{"formula": "TiMoS2Te2", "sg": "P3m1", "xc": "PBE+D3(BJ)", "lattice constant a [Å]": 3.391, "c-axis length [Å]": 12.73, "density [g/cm^3]": 6.064, "average nearest-neighbor distance ⟨dNN⟩ [Å]": 2.520, "mean bond length at the Ti site for 3-fold coordination [Å]": 2.376}
{"formula": "Ge2STe", "sg": "Cm", "xc": "GGA-PBE", "lattice constant a [Å]": 7.532, "lattice parameter b [Å]": 4.034, "c-axis length [Å]": 6.893, "density [g/cm^3]": 5.103, "average nearest-neighbor distance ⟨dNN⟩ [Å]": 2.598, "conventional-cell β [deg]": 108.6}